Computed values

crystal; space group; functional; result
HfEuSi2O7; C2; r2SCAN; "Si–O nearest-neighbor distance 1.61 angstrom; Hf–O nearest-neighbor distance 2.05 angstrom; Eu–O nearest-neighbor distance 2.38 angstrom"
ZnAgF4; P21/c; r2SCAN; "Zn–F nearest-neighbor distance 1.97 angstrom; Ag–F nearest-neighbor distance 2.05 angstrom"
zinc indium telluride; I-42m; r2SCAN+rVV10; "Zn–Te nearest-neighbor distance 2.66 angstrom; In–Te nearest-neighbor distance 2.80 angstrom"
Li2Au4AlSn; R-3m; r2SCAN; "Au–Al nearest-neighbor distance 2.59 angstrom; Li–Au nearest-neighbor distance 2.69 angstrom; Au–Sn nearest-neighbor distance 2.87 angstrom"
Ba3Sn4P6; P21/m; r2SCAN+rVV10; "Sn–P nearest-neighbor distance 2.50 angstrom; Ba–P nearest-neighbor distance 3.13 angstrom"
In2Zn9La; R-3m; r2SCAN; "NN Zn–Zn separation 2.58 angstrom; Zn–In nearest-neighbor distance 3.03 angstrom; La–Zn nearest-neighbor distance 3.14 angstrom"
PaNaAs2; R-3m; r2SCAN+rVV10; "Pa–As nearest-neighbor distance 2.84 angstrom; Na–As nearest-neighbor distance 3.08 angstrom"
LiKS2O7; P-1; r2SCAN; "S–O nearest-neighbor distance 1.43 angstrom; Li–O nearest-neighbor distance 2.00 angstrom; K–O nearest-neighbor distance 2.76 angstrom"
C15H15Cl5Cu5N3S3; Cm; r2SCAN+rVV10; "N–H nearest-neighbor distance 1.02 angstrom; H–C nearest-neighbor distance 1.08 angstrom; NN C–C separation 1.37 angstrom; C–S nearest-neighbor distance 1.75 angstrom; Cu–Cl nearest-neighbor distance 2.18 angstrom; Cu–S nearest-neighbor distance 2.18 angstrom"
C2H6NO4RbS2; P21/c; r2SCAN+rVV10; "C–H nearest-neighbor distance 1.09 angstrom; O–S nearest-neighbor distance 1.46 angstrom; N–S nearest-neighbor distance 1.58 angstrom; Rb–O nearest-neighbor distance 2.86 angstrom"
IrMg2Si2; P4/mbm; r2SCAN; "NN Si–Si separation 2.34 angstrom; Ir–Si nearest-neighbor distance 2.43 angstrom; Mg–Si nearest-neighbor distance 2.66 angstrom"
NpLiCsBr6; P-31c; r2SCAN+rVV10; "Li–Br nearest-neighbor distance 2.74 angstrom; Np–Br nearest-neighbor distance 2.77 angstrom; Cs–Br nearest-neighbor distance 3.56 angstrom"
ZnSrSi; P63/mmc; r2SCAN; "Zn–Si nearest-neighbor distance 2.45 angstrom; Sr–Si nearest-neighbor distance 3.35 angstrom; Sr–Zn nearest-neighbor distance 3.36 angstrom"
PdNi3Co4; C2/m; r2SCAN; "NN Co–Co separation 2.40 angstrom; Co–Ni nearest-neighbor distance 2.47 angstrom; NN Ni–Ni separation 2.52 angstrom; NN Pd–Pd separation 2.52 angstrom"
AlAu2La8; Imm2; r2SCAN; "La–Au nearest-neighbor distance 3.05 angstrom; NN La–La separation 3.23 angstrom; La–Al nearest-neighbor distance 3.24 angstrom"
Zn2Zr2Hf; P4/mbm; r2SCAN; "NN Zn–Zn separation 2.57 angstrom; Zr–Zn nearest-neighbor distance 2.76 angstrom; Hf–Zn nearest-neighbor distance 3.01 angstrom"
Ti4VB6; Cmmm; r2SCAN; "NN B–B separation 1.72 angstrom; Ti–B nearest-neighbor distance 2.30 angstrom; V–B nearest-neighbor distance 2.37 angstrom"
AuNiTa6; Pm-3; r2SCAN; "NN Ta–Ta separation 2.54 angstrom; Ta–Ni nearest-neighbor distance 2.87 angstrom; Ta–Au nearest-neighbor distance 2.88 angstrom"
MnBiSe2Br; C2/m; r2SCAN+rVV10; "Mn–Se nearest-neighbor distance 2.61 angstrom; Mn–Br nearest-neighbor distance 2.72 angstrom; Bi–Se nearest-neighbor distance 2.73 angstrom"
AuRhNi2Sc4; R-3m; r2SCAN; "Sc–Ni nearest-neighbor distance 2.68 angstrom; Sc–Rh nearest-neighbor distance 2.72 angstrom; Sc–Au nearest-neighbor distance 2.83 angstrom"
Pt4ScSr2Si3; P-4m2; r2SCAN; "Pt–Si nearest-neighbor distance 2.43 angstrom; Sc–Pt nearest-neighbor distance 2.64 angstrom; Sr–Pt nearest-neighbor distance 3.25 angstrom"
CrInCl4; C2/c; r2SCAN+U+rVV10; "Cr–Cl nearest-neighbor distance 2.31 angstrom; In–Cl nearest-neighbor distance 3.01 angstrom"
Mo4ThCs4O16; P2/c; r2SCAN; "Mo–O nearest-neighbor distance 1.72 angstrom; Th–O nearest-neighbor distance 2.35 angstrom; Cs–O nearest-neighbor distance 2.97 angstrom"
Ba4YbMn3O12; R-3m; r2SCAN+U; "Mn–O nearest-neighbor distance 1.85 angstrom; Yb–O nearest-neighbor distance 2.15 angstrom; Ba–O nearest-neighbor distance 2.83 angstrom"
NiFe4; Fmmm; r2SCAN; "Fe–Ni nearest-neighbor distance 2.43 angstrom; NN Fe–Fe separation 2.47 angstrom"
RhRuMnSi; F-43m; r2SCAN; "Mn–Rh nearest-neighbor distance 2.56 angstrom; Mn–Ru nearest-neighbor distance 2.56 angstrom; Ru–Si nearest-neighbor distance 2.56 angstrom"
Zn3Rh2La; P6/mmm; r2SCAN; "Rh–Zn nearest-neighbor distance 2.59 angstrom; La–Rh nearest-neighbor distance 3.13 angstrom"
CeCaLi2Br8; P-1; r2SCAN+rVV10; "Li–Br nearest-neighbor distance 2.48 angstrom; Ce–Br nearest-neighbor distance 2.74 angstrom; Ca–Br nearest-neighbor distance 2.83 angstrom"
Mo4Nb5Ti2; C2/m; r2SCAN; "Nb–Mo nearest-neighbor distance 2.67 angstrom; Ti–Mo nearest-neighbor distance 2.70 angstrom"
PaInTl2Cl8; P2/m; r2SCAN+rVV10; "Pa–Cl nearest-neighbor distance 2.53 angstrom; Tl–Cl nearest-neighbor distance 2.90 angstrom; In–Cl nearest-neighbor distance 3.09 angstrom"
NbCs2Te3; Cmcm; r2SCAN+rVV10; "Nb–Te nearest-neighbor distance 2.62 angstrom; Cs–Te nearest-neighbor distance 3.78 angstrom"
HfCoTlS3; P21/m; r2SCAN; "Co–S nearest-neighbor distance 2.28 angstrom; Hf–S nearest-neighbor distance 2.48 angstrom; Tl–S nearest-neighbor distance 3.15 angstrom"